Computed values

1. amorphous InGaZnO4 cooled from the melt at 3 K/ps, Ga atom (bonded to 4 O; 3.85 Å from the defect) at an O vacancy (charge +2; the missing O was bonded to 2 Ga and 1 Zn; nearest metals Ga at 1.9 Å, Ga at 2.0 Å, Zn at 2.7 Å, Zn at 2.8 Å and Zn at 3.2 Å): HSE06 on r²SCAN geometries (remark: such values missed their lab check; a learned potential made the glass) quadrupole coupling C_Q of ⁷¹Ga -18.0 MHz